Calculated properties

| Compound | Symmetry | Case | Method | Remark | Result |
|---|---|---|---|---|---|
| electron-induced heterolytic dissociation Ir(CO)(N2) → Ir(N2)⁻ + CO⁺ in the gas phase | - | - | ωB97M-V//ωB97X-D3(BJ) | not checked against measurements; unsure, as CCSD(T) disagrees; a ground state's spin is unsure | thermodynamic energy threshold E_thr at 0 K 16.21 eV |
| SrNi2Sb2 | I4/mmm | r2SCAN structure | LAK + Boltzmann transport with a constant mean free path | not checked against measurements | orbital magnetoresistance with the field perpendicular to the current (three-axis average, field × mean free path = 100 T nm) 0.71 %; orbital magnetoresistance with the field perpendicular to the current (three-axis average, field × mean free path = 1000 T nm) 23 %; longitudinal Lorentz-force magnetoresistance Δρ/ρ0 (three-axis mean, B × mean free path = 100 T nm) 0.17 %; longitudinal Lorentz-force magnetoresistance Δρ/ρ0 (three-axis mean, B × mean free path = 1000 T nm) 6.3 % |
| the reaction Ru(C2H5)Cp(CO)2* + O* → Ru(C2H5)Cp(CO)* + CO2* on Ru(0001) precovered with 7.5 O per nm² | - | 1.59 nm² cell | rev-vdW-DF2 | this method missed its lab check on clean surfaces' barriers; the clean surface's value is doubtful; the barrier may be too low, as DFT didn't follow the whole path; the clean surface's cell may differ in width | transition-state energy relative to that on the clean surface, both referenced to the gas phase 1.80 eV |
| amorphous SiO2 with a surface Si-CH3 density of 4.1 nm⁻² | - | reacted InMe3 (split into C2H6In (on O) and CH3 (on Si)), coverage 0.69 per nm² | r2SCAN on r2SCAN+rVV10 geometries | one small patch, and a learned potential made the glass; other products may be lower | ΔVL on adsorption with respect to the adsorbate-free substrate -0.56 eV |
| surface step MoO2I2* + B* → MoO2I* + BI* on the (110) face of molybdenum | - | - | optB88-vdW//rev-vdW-DF2 | the same calculation in rev-vdW-DF2 missed its lab check | reaction barrier referenced to the separately adsorbed reactants 1.05 eV |
| β-Si3N4 (0001) facet functionalized with NH2 at 6.0/nm² and NH at 6.0/nm² | - | C atom (in CO; bonded to O, and to N and Si of the surface) of reacted CO (turned into CH2NO (with NH2 from the slab, on Si)), coverage 0.67 per nm² | HSE06 ΔSCF on r2SCAN+rVV10 geometries | its lab check passed, but had no case like this; other products may be lower; less sure, as electrons probably drifted into a level that the hole pulls down | C 1s XPS peak position on a binding-energy scale zeroed at the adsorbate-free surface's vacuum level and calibrated with one measured line 291.09 eV |
| monoclinic ZrO2 (P21/c) alloyed with Sc and Nb at 6.25% and 6.25% of the metal sites, respectively | - | stress-free, one quasi-random Zr28Sc2Nb2O64 cell | LDA | not checked against measurements | ΔE vs. Pca2_1 -40.4 meV per formula unit |
| tricarbonyl(1,3-cyclohexadiene)ruthenium adsorbed on Si(100)-(2×1), with one H on each dimer atom | - | coverage 0.85 per nm², intact | r2SCAN+rVV10 | not checked against measurements | adsorbate binding energy Eb (more negative = stronger binding) -0.48 eV |
| gaseous GeMe2(NMe2) | - | name: (dimethylamido)dimethylgermanium | ωB97M-V without VV10//ωB97X-D3(BJ) | - | total dipole moment 0.39 D |
| K + Re system (two neutral atoms in free space) | - | lowest electronic state found, relative to the separate atoms | scalar-relativistic PBE0 | not checked against measurements; lacks spin-orbit coupling, which matters here | energy relative to the separated atoms at R = 1.6 Å 11.79 eV; energy relative to the separated atoms at R = 1.8 Å 5.498 eV; energy relative to the separated atoms at R = 2 Å 3.008 eV; energy relative to the separated atoms at R = 2.2 Å 1.533 eV; energy relative to the separated atoms at R = 2.4 Å 0.671 eV; energy relative to the separated atoms at R = 2.6 Å 0.160 eV |
| SiO2/Si(001) (model 3) | - | Si atom (bonded to 1 H at 1.46 Å, 1 O at 1.64 Å and 2 Si at 2.33 to 2.35 Å; 0.7 Å into the Si from the interface) in a stack | PBEsol ΔSCF on HSE06 geometries | atoms' shifts narrowly missed their lab check; one small model of the interface; the frozen core made Si's shifts 12% too large in test molecules | Si 2p BE shift (reference: mean Si⁰ peak position inside the Si layer) 0.83 eV; Si 2p binding energy shift without final-state screening, measured from the average line inside the silicon 0.23 eV; Si 2p final-state shift vs. the mean BE inside the Si layer 0.60 eV |
| antiparallel PtSe2 homobilayer switching from AbC AcB to AbC BaC stacking by interlayer sliding | - | under a vertical pressure of 4 GPa, sites lettered from the bottom, anions in capitals | LDA | not checked against measurements | 2D elastic stiffness c11 (single layer) 75.3 N/m; 2D elastic stiffness c12 (single layer) 20.8 N/m |
| H abstraction from AlH(N(CH3)3)* by the Pt(111) surface giving Al(N(CH3)3)* + H* | - | - | optB88-vdW//rev-vdW-DF2 | this method puts whole depositions too far uphill; a pose with a barely broken bond is lower | energy change of the surface reaction, each species adsorbed on its own -0.66 eV |
| FeSi-type ruthenium monosilicide | P2_13 | boron atom occupying a silicon lattice site | HSE | this method missed its lab check | highest stable charge state 0.00 e; minimum stable charge q_min -1 e |
| vitreous Si2N2O | - | reaction Si-N + H2 → Si-H + H-N of one molecule with one Si-N bond, at one 1.77 Å bond picked for a low transition state, with the attacked Si bonded to 4 N, and the leaving N to 3 Si at angles of 120° and 132° to the bond | transition-state theory on r2SCAN+rVV10 | not checked against measurements; a learned potential made the glass; other bonds change too; may be several orders of magnitude too high; the highest of 2 saddles; rough, as the saddle's unstable mode wasn't resolved; no tunnelling or back reaction | log10 of the first-order rate constant in s⁻¹ at 25 °C for a molecule adjacent to the bond -1.4; log10 per-bond rate (s⁻¹, equilibrated with 1 bar of gas, 25 °C) -17.6 |
| a-InGaZnO (In:Ga:Zn = 1:3:2) | - | O atom (bonded to 1 In, 1 Ga and 2 Zn; 2.93 Å from the defect) at interstitial H (charge -1; as a hydroxyl; nearest metals Zn at 2.4 Å, In at 2.7 Å, Ga at 2.7 Å, Zn at 2.7 Å and In at 2.8 Å) | LAK on r2SCAN geometries | such values missed their lab check; a learned potential made the glass; metals trap two of the electrons, and in HSE06 such forms are almost never as stable as charge +1; includes a lasting rearrangement of the glass | NQCC C_Q for ¹⁷O 2.78 MHz |